Computed values

Sc2ZrO [P63/mmc] / SevenNet-0 (machine-learned potential) (remark: doubtful: it relaxed to a cell whose proportions differ from the given one's by over 8%) / enthalpy of formation: -1.51 eV atom⁻¹
MgScCuZn [F-43m] / optPBE-vdW / C44: 58.34 GPa / direction-averaged ωp: 5.122 eV / (ρλ)_avg over directions: 11.18 10⁻¹⁶ Ω m² / Hill-averaged Poisson ratio: 0.271 / polycrystalline longitudinal sound velocity: 5.115 km s⁻¹ / aggregate shear-wave velocity VS: 2.869 km s⁻¹
LaPrSc2Pt4Zn2 [C222] / PET-OMat-S (machine-learned potential) / GH: 20.94 GPa / polycrystalline Young's modulus (Hill): 58.70 GPa / highest Γ-point phonon frequency of the simulation cell: 246.6 cm-1 / LaScPt2Zn–PrScPt2Zn mixing energy (I-4m2 endmembers as reference): -0.192 meV atom⁻¹ / Hill-averaged Poisson ratio: 0.402 / polycrystalline longitudinal sound velocity: 3.550 km s⁻¹
LiScSnPbO6 [R3] / LDA / mean electronic dielectric constant ε∞: 5.133 / directionally averaged long-wavelength refractive index: 2.266 / extraordinary minus ordinary refractive index: 0.033